crystal, symmetry, theory, result
LiCd2GaSe4, I-4, DFT-r2SCAN, shear modulus (VRH average) 17.69 GPa; E_Hill 46.98 GPa; c11 60.60 GPa; c12 40.07 GPa; c13 37.46 GPa
LaPtGaSi, "Cmcm, #63", DFT-r2SCAN, average DOS within approximately ±0.2 eV of the Fermi level 0.404 states/eV per atom
FrLiHgTe₂, "I4̄m2, #119", DFT-PBEsol, extinction coefficient at 193 nm 1.923
KRbLiHgF6, P42/mmc, SevenNet-0 (machine-learned potential), V/N 16 Å3/atom